{"formula": "ordered TiGa0.5Al0.5", "sg": "#123", "xc": "DFT-LDA", "cell volume per atom [Å³ per atom]": 14.9}
{"formula": "Si5Ge2Sn3", "sg": "Cm", "case": "+3% biaxial strain in the (001) plane", "xc": "r2SCAN meta-GGA", "remark": "doubtful: the k-mesh, or the interpolation on it, may be too coarse", "density of states within about 0.2 eV of the Fermi energy [states/eV per atom]": 0.058}
{"formula": "ordered GeS1.5Se0.5", "case": "two-dimensional structure, on the lattice of Sn2S3Se", "xc": "DFT (PBE)", "remark": "doubtful", "conduction band minimum below the vacuum level [eV]": 5.95}
{"formula": "MoSn2", "sg": "#139", "xc": "DFT (PBEsol)", "elastic constant C13 [GPa]": 86.23, "elastic constant C33 [GPa]": 233.1, "elastic constant C44 [GPa]": 115.7, "Poisson's ratio (Voigt–Reuss–Hill average)": 0.215, "longitudinal wave velocity of the polycrystalline aggregate [km/s]": 5.259, "polycrystalline transverse sound velocity [km/s]": 3.168}
{"formula": "LaGaO3", "sg": "Pm-3m", "case": "at 6 GPa", "xc": "GW (G0W0 from PBE)", "computed direct gap Eg,dir [eV]": 4.821, "measured": "LaGaO3 (orthorhombic perovskite, Pnma) at ambient pressure: band gap 4.4 eV"}
{"formula": "ordered Cd0.5Hg0.5S", "sg": "#115", "xc": "DFT (PBE)", "ΔHf [eV per atom]": -0.40}
{"formula": "PbV3Ge4", "sg": "#38", "xc": "DFT (PBE)", "net magnetization [μB/atom]": 0.12}
{"formula": "ordered Hf0.5Zr0.5O2", "sg": "#4", "xc": "DFT (PBE)", "remark": "doubtful", "mh* (harmonic average over directions) [m_e]": 2.588}